First-principles data

1. non-crystalline SiOCN with 11 atom % H (represented by Si40O40N18C10H14), reaction Si-C + H2S → Si-SH + H-C of one molecule with one Si-C bond, at one 1.98 Å bond picked for a low transition state and for a low product, with the attacked Si bonded to 2 O, 1 N and 1 C, and the leaving C to 2 H and 2 Si at angles of 97°, 109° and 140° to the bond, with the molecule beside it, before it reacts: r²SCAN+rVV10 (remark: the glass is a bond-switching model) leaving-group distance d(Si–C_lg) at the attacked Si 1.97 angstrom, Si–S distance (attacked atom to the molecule's S) 3.59 angstrom, S–H distance (S from the molecule, H the transferred atom) 1.34 angstrom, distance between the leaving-group carbon and the transferring hydrogen 3.56 angstrom
2. organosilica glass (SiCOH) with equimolar CH3 and Si (model composition Si22C22O33H66), reaction Si-CH3 + CH3OH → Si-OCH3 + CH4 of one molecule with one Si-CH3 bond, unreacted molecule beside one 1.85 Å bond chosen for a low-energy saddle point, where the attacked Si has 2 O and 2 C neighbours and the leaving C has 3 H and 1 Si, its other bonds lying at 111°, 111° and 112° to this one: r²SCAN+rVV10 (remark: the glass is a bond-switching model) leaving-group distance d(Si–C_lg) at the attacked Si 1.85 angstrom, Si–O distance (attacked atom to the molecule's O) 4.14 angstrom, O–H distance (O from the molecule, H the transferred atom) 0.97 angstrom, distance between the leaving-group carbon and the transferring hydrogen 3.50 angstrom
3. hydrogenated amorphous silicon carbide (SiC:H) with 42% H (modelled as Si40C44H60), reaction Si-CH3 + HBr → Si-Br + CH4 of one molecule with one Si-CH3 bond, at one 1.87 Å bond picked for a low transition state, with the attacked Si bonded to 1 H and 3 C, and the leaving C to 3 H and 1 Si at angles of 107°, 112° and 114° to the bond, with the molecule beside it, before it reacts: r²SCAN+rVV10 (remark: the glass is a bond-switching model) leaving-group distance d(Si–C_lg) at the attacked Si 1.88 angstrom, Si–Br distance (attacked atom to the molecule's Br) 3.38 angstrom, Br–H distance (Br from the molecule, H the transferred atom) 1.43 angstrom, distance between the leaving-group carbon and the transferring hydrogen 2.81 angstrom
4. Si32C16O48H32 model of organosilicate glass (SiCOH) in which one bridge in four is CH2, reaction Si-C + CH3OH → Si-OCH3 + H-C of one molecule with one Si-C bond, product configuration for a single 1.86 Å bond chosen for a low saddle-point energy, initial neighbours 3 O and 1 C for the attacked Si, 2 H and 2 Si for the leaving C, angles to the bond at the latter 108°, 111° and 114°: r²SCAN+rVV10 (remark: the glass is a bond-switching model) leaving-group distance d(Si–C_lg) at the attacked Si 3.44 angstrom, Si–O distance (attacked atom to the molecule's O) 1.62 angstrom, O–H distance (O from the molecule, H the transferred atom) 2.28 angstrom, distance between the leaving-group carbon and the transferring hydrogen 1.08 angstrom